DFT results

* clean, distorted cubic TaN(100) surface, surface Ta atom (bonded to 5 N, and to Cl of the adsorbate; 0.6 Å below the adsorbate-free surface's top heavy atom; one of 2 alike) beside reacted SiH2Cl2 (split into ClH2Si (on Ta) and Cl (on Ta)), 0.65 nm⁻² coverage: RPBE ΔSCF on r2SCAN+rVV10 geometries (remark: its lab check passed, but had no case like this; the thin slab distorts; the surface is metastable, as it has a lower form; the slab is probably too thin, so it may be 0.4 eV off; other products may be lower) Ta 4f7/2 CLS relative to the substrate component -0.10 eV